Simulation summary

crystal & space group & functional & Re(ε) at 633 nm & Im(ε) at 633 nm \\
\hline
Ba2Ga5Ge3 (barium gallium germanide) & P-4m2, #115 & r²SCAN & 0.78 & 25 \\
Sc6IrCu5 intermetallic & Cmmm, #65 & r²SCAN & -3.3 & 9.3 \\
Ca3Pd4P4 (calcium palladium phosphide) & Pmmm, #47 & r²SCAN & -0.42 & 9.4 \\
V3WRu2 intermetallic & Cmmm, #65 & r²SCAN & 5.6 & 35 \\